First-principles data

tausonite (SrTiO3), +2% uniaxial deformation along [110] by rSCAN -> energy relative to the unstrained structure 4.070 meV/atom, longitudinal stress in uniaxial tension (+) or compression (−) 5.873 GPa